{"formula": "Si dangling bond (backed by two C and one N) with an added S near the nitrided SiO₂/4H-SiC(112̄0) interface", "case": "0.7 Å into the 4H-SiC from interface 2", "xc": "HSE06", "remark": "one site in one model", "net spin moment (charge state 0) [μB]": 1, "length of the S atom's shortest bond, to Si (charge state 0) [Å]": 2.076, "intrinsic atomic orbital (IAO) charge of the S atom (charge state 0) [e]": -0.17, "largest Hirshfeld spin of one atom, on S (charge state 0) [μB]": 0.74}